DFT results

crystal & symmetry & theory & result \\
\hline
PtAsP & P213 & r2SCAN meta-GGA & volume 16.8 Å³/atom \\
Cd1 In2 Na1 O12 P3 & C2/c & r2SCAN meta-GGA & r2SCAN gap without the coupling 3.97 eV \\
CsMnIn2Cl5 & I4/mcm & r2SCAN+U+rVV10 & mean spins with what they induce (Mn) 5 μB \\
F6 Hg1 Pd1 Rb1 & C2 & r2SCAN meta-GGA & volume 19.2 Å³/atom \\
Ge & I4/mmm & r2SCAN meta-GGA & mean Bader basin volume (Ge) 24.2 Å³ \\
Hf1 Mo2 Nb3 & P4/mmm & r2SCAN meta-GGA & plasma frequency 5.64 eV; rms Fermi velocity 4.48 ×10⁵ m/s; resistivity times mean free path 7.72 ×10⁻¹⁶ Ω m²; lowest plasma frequency 4.13 eV; highest plasma frequency 6.26 eV; resistivity times mean free path along best axis 6.24 ×10⁻¹⁶ Ω m² \\
Ge1 Ru4 V3 & Pmmm & r2SCAN meta-GGA & net moment 0.28 μB/atom \\
Ag4 In3 Sn1 & Pmm2 & r2SCAN meta-GGA & elastic constant (C11) 65.6 GPa; elastic constant (C12) 55.6 GPa; elastic constant (C13) 52.7 GPa; elastic constant (C22) 94.0 GPa; elastic constant (C23) 61.0 GPa; elastic constant (C33) 121 GPa \\